KBa2CrTe5 in #63 | a learned potential, which relaxed it where DFT didn't | volume, as a learned potential alone relaxes it: 32.73 Å³ per atom | formation energy, as a learned potential alone relaxes it: -1.215 eV per atom | energy above rivals, as a learned potential alone relaxes it: 43 meV per atom
Cs4K2Os2O11 in #38 | the learned potential PET-MAD, at its own relaxed structure and not DFT's | volume, as a learned potential alone relaxes it: 19.43 Å³ per atom | formation energy, as a learned potential alone relaxes it: -1.555 eV per atom | energy above rivals, as a learned potential alone relaxes it: -61 meV per atom
TaCCl in #59 | the learned potential PET-MAD, at its own relaxed structure and not DFT's | volume, as a learned potential alone relaxes it: 19.04 Å³ per atom | formation energy, as a learned potential alone relaxes it: -0.728 eV per atom | energy above rivals, as a learned potential alone relaxes it: 273 meV per atom
VAsO4 in #109 | the learned potential PET-OMATPES, at its own relaxed structure and not DFT's | volume, as a learned potential alone relaxes it: 9.76 Å³ per atom | formation energy, as a learned potential alone relaxes it: -1.875 eV per atom | energy above rivals, as a learned potential alone relaxes it: 45 meV per atom
Ti2OCl2 in #164 | the learned potential PET-MAD, at its own relaxed structure and not DFT's | volume, as a learned potential alone relaxes it: 15.86 Å³ per atom | formation energy, as a learned potential alone relaxes it: -2.099 eV per atom | energy above rivals, as a learned potential alone relaxes it: 102 meV per atom
CsLiMnO3 in Pmma | the learned potential PET-OMATPES, at its own relaxed structure and not DFT's | volume, as a learned potential alone relaxes it: 14.71 Å³ per atom | formation energy, as a learned potential alone relaxes it: -2.009 eV per atom | energy above rivals, as a learned potential alone relaxes it: 44 meV per atom
Hf3Zn4Ge2 in #189 | the learned potential PET-MAD, at its own relaxed structure and not DFT's | volume, as a learned potential alone relaxes it: 16.45 Å³ per atom | formation energy, as a learned potential alone relaxes it: -0.423 eV per atom | energy above rivals, as a learned potential alone relaxes it: 31 meV per atom
ordered Na0.5Li0.5PO3 in #1 | a learned potential, which relaxed it where DFT didn't | volume, as a learned potential alone relaxes it: 12.70 Å³ per atom | formation energy, as a learned potential alone relaxes it: -2.510 eV per atom | energy above rivals, as a learned potential alone relaxes it: 50 meV per atom